crystal & symmetry & system & functional & D_calc [g/cm3] & volumetric strain with respect to the ideal crystal with an equal number of sites (error bar of at least 0.5 percentage points) [%] \\
\hline
RuAl (ruthenium monoaluminide) & Pm-3m & randomly distributed substitutional Nb on Al sites, 6.1 per 100 lattice sites, or 12% of the Al sites & PBEsol & 8.36 & 2.5 \\